With HSE06 on r²SCAN geometries, we obtain for an O atom (bonded to 2 In and 1 Ga at 1.83 to 2.13 Å) in reduced-density amorphous InGaZnO4 (ρ = 4.75 g cm⁻³) (defect-free, quenched sample 8) (remark: such values missed their lab check; a learned potential made the glass) a ¹⁷O quadrupolar coupling constant C_Q of 4.59 MHz.

With DFT (r2SCAN), we obtain for an O atom (bonded to 1 In and 2 Ga; to 2 In and 2 Ga without the defect; 1.99 Å from the defect) at an O vacancy holding one H (charge +1; as H on metal; the missing O was bonded to 1 In and 2 Ga; nearest metals Ga at 2.1 Å, Ga at 2.4 Å, In at 2.7 Å, Zn at 3.2 Å and Zn at 3.2 Å) in amorphous In-Ga-Zn oxide (In:Ga:Zn = 2:1:2) (remark: such values missed their lab check; a learned potential made the glass) a ¹⁷O quadrupolar coupling constant C_Q of 3.91 MHz and an electric-field-gradient (EFG) asymmetry η of 0.68.

With LAK on r²SCAN geometries, we obtain for an O atom (bonded to 3 Ga; 2.89 Å from the defect) at an O vacancy holding one H (charge +1; as H on metal; the missing O was bonded to 3 Ga; nearest metals Ga at 1.7 Å, Ga at 2.5 Å, Ga at 2.6 Å, Ga at 3.6 Å and Ga at 3.6 Å) in amorphous Ga2O3 (remark: such values missed their lab check; a learned potential made the glass; includes a lasting rearrangement of the glass) a ¹⁷O quadrupolar coupling constant C_Q of 5.70 MHz.

Calculations on an O atom (bonded to 1 In and 2 Ga; 3.13 Å from the defect) at an O vacancy (charge +2; the missing O was bonded to 2 In and 1 Ga; nearest metals In at 2.5 Å, In at 2.6 Å, Ga at 2.9 Å, Ga at 3.1 Å and In at 3.5 Å) in amorphous In-Ga oxide (In:Ga = 3:1) with HSE06 on r²SCAN geometries (remark: such values missed their lab check; a learned potential made the glass) yield a ¹⁷O quadrupolar coupling constant C_Q of 5.31 MHz.

With LAK on r²SCAN geometries, we obtain for an O atom (bonded to 2 Ga and 1 Zn at 1.86 to 1.95 Å) in amorphous phase of In-Ga-Zn-O with 2:1:1 cation stoichiometry (defect-free, quenched sample 4) (remark: such values missed their lab check; a learned potential made the glass) a ¹⁷O quadrupolar coupling constant C_Q of 4.37 MHz.

Calculations on an O atom (bonded to 1 Ga and 2 Zn; 2.93 Å from the defect) at an O vacancy holding one H (charge +1; as H on metal; the missing O was bonded to 2 Ga and 1 Zn; nearest metals Zn at 1.9 Å, Ga at 1.9 Å, Ga at 1.9 Å, Ga at 3.2 Å and Ga at 3.4 Å) in amorphous In-Ga-Zn oxide (In:Ga:Zn = 1:1:4) with DFT (r2SCAN) (remark: such values missed their lab check; a learned potential made the glass; the sign means little, as η is near 1) yield a ¹⁷O quadrupolar coupling constant C_Q of -4.10 MHz and an electric-field-gradient (EFG) asymmetry η of 0.99.

With DFT (r2SCAN), we obtain for an O atom (bonded to 4 In; 3.66 Å from the defect) at interstitial H (charge -1; as a hydroxyl; nearest metals In at 2.9 Å, In at 2.9 Å, In at 2.9 Å, In at 3.0 Å and In at 3.0 Å) in non-crystalline In2O3 (remark: such values missed their lab check; a learned potential made the glass; it may ionize in a larger cell; metals trap two of the electrons, and in HSE06 such forms are almost never as stable as charge +1; includes a lasting rearrangement of the glass) a ¹⁷O quadrupolar coupling constant C_Q of -3.39 MHz and an electric-field-gradient (EFG) asymmetry η of 0.74.

Calculations on an O atom (bonded to 4 Zn at 1.87 to 2.40 Å) in a-InZnO (In:Zn = 1:3) (defect-free, quenched sample 2) with r²SCAN with semicore states (remark: such values missed their lab check; a learned potential made the glass) yield a ¹⁷O quadrupolar coupling constant C_Q of 1.76 MHz.

Calculations on an O atom (bonded to 1 In and 2 Ga at 1.83 to 2.26 Å) in amorphous In-Ga-Zn oxide (In:Ga:Zn = 1:3:2) (defect-free, quenched sample 7) with DFT (r2SCAN) (remark: such values missed their lab check; a learned potential made the glass) yield a ¹⁷O quadrupolar coupling constant C_Q of 5.59 MHz and an electric-field-gradient (EFG) asymmetry η of 0.80.

Calculations on an O atom (bonded to 3 In and 1 Ga at 1.94 to 2.29 Å) in amorphous In-Ga-Zn oxide (In:Ga:Zn = 2:2:1) (defect-free, quenched sample 3) with r²SCAN with semicore states (remark: such values missed their lab check; a learned potential made the glass; the sign means little, as η is near 1) yield a ¹⁷O quadrupolar coupling constant C_Q of 1.86 MHz.

Calculations on an O atom (bonded to 2 In and 2 Ga; 2.82 Å from the defect) at an O vacancy holding one H (charge +1; as H on metal; the missing O was bonded to 3 In; nearest metals In at 2.0 Å, In at 2.2 Å, In at 2.5 Å, Ga at 3.4 Å and In at 3.4 Å) in amorphous In-Ga oxide (In:Ga = 1:1) with LAK on r²SCAN geometries (remark: such values missed their lab check; a learned potential made the glass) yield a ¹⁷O quadrupolar coupling constant C_Q of 2.55 MHz.

Calculations on an O atom (bonded to 1 In, 2 Ga and 1 Zn at 1.96 to 2.40 Å) in amorphous In-Ga-Zn oxide (In:Ga:Zn = 4:2:3) (defect-free, quenched sample 5) with r²SCAN with semicore states (remark: such values missed their lab check; a learned potential made the glass) yield a ¹⁷O quadrupolar coupling constant C_Q of -2.17 MHz.